{"formula": "Ca2Al3", "sg": "Fdd2", "xc": "PET-OMAD-S (machine-learned potential)", "lowest optical phonon at the zone centre (negative if imaginary) [cm⁻¹]": 107.7}
{"formula": "Cs2Na2SeTe", "sg": "P4mm", "xc": "HSE06 hybrid DFT", "volume [Å³ per atom]": 37.3}
{"formula": "Lu2H2ClI3", "sg": "P3m1", "xc": "rVV10", "bulk modulus [GPa]": 31}
{"formula": "InGa3P3Sb", "sg": "R3m", "case": "(0001) in-plane biaxial strain of +0.5%", "xc": "GGA-PBEsol", "lowest optical phonon at the zone centre (negative if imaginary) [cm⁻¹]": 42.25}